LaSnO (P4/nmm, tetragonal)
functional: DFT (LDA)
near-Fermi-level density of states (DOS, window half-width ≈ 0.2 eV): 0.253 states/eV per atom

Pd3Au (I4/mmm), (100) surface, 7.9 Å film
functional: DFT (PBEsol)
near-Fermi-level density of states (DOS, window half-width ≈ 0.2 eV): 1.683 states/eV per atom

La3Rh2AgIn3 (P-62m), (10-10) surface, 19.6 Å film
functional: hybrid DFT (HSE06)
near-Fermi-level density of states (DOS, window half-width ≈ 0.2 eV): 0.490 states/eV per atom

YHfIr₂ (P4/mmm, tetragonal)
functional: WC
near-Fermi-level density of states (DOS, window half-width ≈ 0.2 eV): 0.638 states/eV per atom
avg. Fermi velocity v_F: 3.689 10⁵ m/s

Sc₄CS₃ (100) surface (I4/mmm, tetragonal), 5.0 Å film
functional: HISS
near-Fermi-level density of states (DOS, window half-width ≈ 0.2 eV): 0.351 states/eV per atom

Ta3C2 (R-3c)
functional: DFT (PBEsol)
near-Fermi-level density of states (DOS, window half-width ≈ 0.2 eV): 0.474 states/eV per atom

YTi2Co2 (I4/mmm)
functional: DFT (r2SCAN)
near-Fermi-level density of states (DOS, window half-width ≈ 0.2 eV): 0.744 states/eV per atom

SrTl₃, film with its surfaces parallel to the (111) planes, about 8 Å thick
functional: hybrid DFT (HSE06)
remark: doubtful: the k-mesh, or the interpolation on it, may be too coarse
near-Fermi-level density of states (DOS, window half-width ≈ 0.2 eV): 0.605 states/eV per atom

AuNiSb (110) surface (F4̄3m, cubic), 10.6 Å film
functional: DFT (LDA)
remark: doubtful
near-Fermi-level density of states (DOS, window half-width ≈ 0.2 eV): 0.648 states/eV per atom

Mg₅Zn (101̄0) surface (R32, rhombohedral), 6.2 Å film
functional: DFT (PBEsol)
near-Fermi-level density of states (DOS, window half-width ≈ 0.2 eV): 0.446 states/eV per atom

Ti₂MoFe (110) surface (P4/mmm, tetragonal), 4.3 Å film
functional: DFT (r2SCAN)
near-Fermi-level density of states (DOS, window half-width ≈ 0.2 eV): 1.045 states/eV per atom

VNb2TaO8 (Imm2), (010) surface, 6.8 Å film
functional: DFT (PBEsol)
remark: not the ground state
near-Fermi-level density of states (DOS, window half-width ≈ 0.2 eV): 0.419 states/eV per atom
spin polarization near the Fermi level: 10.48 %
highest spin magnetic moment among all atomic sites: 1.708 μB

YPd₂Ga, film with its surfaces parallel to the (100) planes, about 7 Å thick, with Si for the outermost Ga
functional: DFT (LDA)
remark: doubtful: the average over energy may be far from the value at the Fermi level itself, and can even change the other way
near-Fermi-level density of states (DOS, window half-width ≈ 0.2 eV): 0.719 states/eV per atom

ThFe₂Ge₂ (101) surface (I4/mmm, tetragonal), 7.5 Å film
functional: hybrid DFT (HSE06)
remark: doubtful: the cells may differ in a second way, such as a distortion that only some of them made, so their differences needn't come from the stated change
near-Fermi-level density of states (DOS, window half-width ≈ 0.2 eV): 0.418 states/eV per atom

Ir₃Co (100) surface (Imm2, orthorhombic), 8.1 Å film
functional: BEEF-vdW
near-Fermi-level density of states (DOS, window half-width ≈ 0.2 eV): 1.565 states/eV per atom
spin polarization near the Fermi level: -16.76 %
highest spin magnetic moment among all atomic sites: 1.715 μB

Hf₃Ni₂Si₄ (010) surface (C2/m, monoclinic), 7.8 Å film
functional: hybrid DFT (HSE06)
near-Fermi-level density of states (DOS, window half-width ≈ 0.2 eV): 0.310 states/eV per atom

HfIr₅Al₄ (110) surface (P4/mmm, tetragonal), 8.4 Å film
functional: BEEF-vdW
near-Fermi-level density of states (DOS, window half-width ≈ 0.2 eV): 0.613 states/eV per atom

Ag₄Cu, film with its surfaces parallel to the (001) planes, about 11 Å thick ({103} on the underlying tetragonal axes)
functional: DFT (r2SCAN)
near-Fermi-level density of states (DOS, window half-width ≈ 0.2 eV): 0.285 states/eV per atom

YScCu2 (P4/mmm), (110) surface, 7.0 Å film
functional: hybrid DFT (HSE06)
near-Fermi-level density of states (DOS, window half-width ≈ 0.2 eV): 0.677 states/eV per atom

Sc₄In₂O (001) surface (I4/mmm, tetragonal), 15.1 Å film
functional: DFT (PBEsol)
near-Fermi-level density of states (DOS, window half-width ≈ 0.2 eV): 0.531 states/eV per atom

Cu₇Zn₂Ga₂ (010) surface (Imm2, orthorhombic), 16.2 Å film
functional: MS-B86bl
near-Fermi-level density of states (DOS, window half-width ≈ 0.2 eV): 0.288 states/eV per atom

Nb₄GaSb₂ (101) surface (I4/mcm, tetragonal), 6.7 Å film
functional: DFT (r2SCAN)
near-Fermi-level density of states (DOS, window half-width ≈ 0.2 eV): 0.809 states/eV per atom

Pt₃B₂ (101̄0) surface (R3̄c, rhombohedral), 6.8 Å film
functional: DFT (r2SCAN)
near-Fermi-level density of states (DOS, window half-width ≈ 0.2 eV): 0.391 states/eV per atom

SrNi₂Ge₂ (101) surface (I4/mmm, tetragonal), 7.6 Å film
functional: vdW-DF2
near-Fermi-level density of states (DOS, window half-width ≈ 0.2 eV): 0.596 states/eV per atom